{"formula": "rhombohedral lanthanum chromium tin carbide (La21Cr8Sn7C12)", "sg": "R3m, No. 160", "xc": "DFT (r2SCAN)", "N(E_F) [per eV per atom]": 0.18}
{"formula": "monoclinic Co7CuCa4Sr4O24", "sg": "Cm, No. 8", "xc": "r2SCAN+U", "N(E_F) [per eV per atom]": 0.17}
{"formula": "trigonal Ni9Mg3C2P", "sg": "P-3m1, No. 164", "xc": "DFT (r2SCAN)", "N(E_F) [per eV per atom]": 0.43}
{"formula": "orthorhombic intermetallic Sr3Ag3In8", "sg": "Immm, No. 71", "xc": "DFT (r2SCAN)", "N(E_F) [per eV per atom]": 0.28}
{"formula": "tetragonal intermetallic Pd2AgAl", "sg": "P4/mmm, No. 123", "xc": "DFT (r2SCAN)", "N(E_F) [per eV per atom]": 0.28}
{"formula": "rhombohedral intermetallic Nb3Fe8Cu", "sg": "R3m, No. 160", "xc": "DFT (r2SCAN)", "N(E_F) [per eV per atom]": 0.79}
{"formula": "α-Be17Ti2", "xc": "DFT (r2SCAN)", "N(E_F) [per eV per atom]": 0.19}
{"formula": "monoclinic intermetallic Sr2Au2In3", "sg": "C2/m, No. 12", "xc": "DFT (r2SCAN)", "N(E_F) [per eV per atom]": 0.52}
{"formula": "hexagonal intermetallic Co3Ni3Cu", "sg": "P6_3/m, No. 176", "xc": "DFT (r2SCAN)", "N(E_F) [per eV per atom]": 0.91}
{"formula": "tetragonal intermetallic Ti2CuAu", "sg": "P4mm, No. 99", "xc": "DFT (r2SCAN)", "N(E_F) [per eV per atom]": 0.52}
{"formula": "tetragonal manganese iron zinc carbide (Mn2FeZnC)", "sg": "P4/mmm, No. 123", "xc": "DFT (r2SCAN)", "N(E_F) [per eV per atom]": 0.36}
{"formula": "tetragonal intermetallic Sc3CoNi2", "sg": "P4/mmm, No. 123", "xc": "DFT (r2SCAN)", "N(E_F) [per eV per atom]": 0.49}
{"formula": "La4Sn5Si2", "sg": "P2/m", "xc": "DFT (r2SCAN)", "N(E_F) [per eV per atom]": 0.37}
{"formula": "hexagonal hafnium gallium tin carbide (Hf4GaSnC2)", "sg": "P-6m2, No. 187", "xc": "DFT (r2SCAN)", "N(E_F) [per eV per atom]": 0.26}
{"formula": "hexagonal calcium copper antimonide (CaCuSb)", "sg": "P6_3/mmc, No. 194", "xc": "DFT (r2SCAN)", "N(E_F) [per eV per atom]": 0.024}
{"formula": "monoclinic potassium sodium iridium oxide (K3Na2IrO6)", "sg": "C2/m, No. 12", "xc": "DFT (r2SCAN)", "N(E_F) [per eV per atom]": 0.55}
{"formula": "tetragonal intermetallic VMoPt4", "sg": "P4/mmm, No. 123", "xc": "DFT (r2SCAN)", "N(E_F) [per eV per atom]": 0.63}
{"formula": "Ca2ZnPtO6", "sg": "P21/c", "xc": "DFT (r2SCAN)", "N(E_F) [per eV per atom]": 0.42}
{"formula": "hexagonal intermetallic Ca6Ir5Al7", "sg": "P6_3/mcm, No. 193", "xc": "DFT (r2SCAN)", "N(E_F) [per eV per atom]": 0.73}
{"formula": "tetragonal lithium lanthanum antimonide (LiLaSb2)", "sg": "P4/nmm, No. 129", "xc": "r2SCAN+rVV10", "N(E_F) [per eV per atom]": 0.20}
{"formula": "orthorhombic lutetium osmium boride (LuOsB4)", "sg": "Pbam, No. 55", "xc": "DFT (r2SCAN)", "N(E_F) [per eV per atom]": 0.14}
{"formula": "tetragonal intermetallic Zr4TiRu5", "sg": "P4/mmm, No. 123", "xc": "DFT (r2SCAN)", "N(E_F) [per eV per atom]": 0.26}
{"formula": "tetragonal Ti5B2Sb", "sg": "I4/mcm, No. 140", "xc": "DFT (r2SCAN)", "N(E_F) [per eV per atom]": 0.87}
{"formula": "tetragonal intermetallic Sc4AgIn3", "sg": "P4/mmm, No. 123", "xc": "DFT (r2SCAN)", "N(E_F) [per eV per atom]": 0.61}